First-principles data

* 4H-SiC (P63mc), vanadium (V, which isn't a vacancy) on Si's site next to interstitial C, 4H polytype, charge 0, spin 1/2, on the quasi-cubic site of Si, about Cs symmetry, nucleus: C with 3 Si at 1.85 to 1.86 Å and 1 V at 1.97 Å, 1.97 Å from the atom with the most spin, mean of 2 alike: PBEsol on HSE06 geometries isotropic HFCC for ¹³C -7.07 MHz, ¹³C anisotropic hyperfine parameter b (A∥ = a + 2b) 2.04 MHz, integrated spin magnetization in the atom's Voronoi volume 0.011 electrons